* thermal ALD of Ir on Ir(111) from IrCl(CO)3, then CH3CH2I, then H2, doses: 10 Pa for 2 s then 100 Pa for 10 s then 100 Pa for 10 s, with 5 s purges: a mean-field microkinetic model on rev-vdW-DF2 (worse than guessing on published processes) (remark: this model missed its lab check; the model has no sink for the precursor's carbon, so any that stays limits growth; unlimited, CVD-like growth from an endless supply of gas, with solid C favoured) net Ir growth per cycle (300 °C) 40 atoms/nm², net Ir growth per cycle (400 °C) 2100 atoms/nm²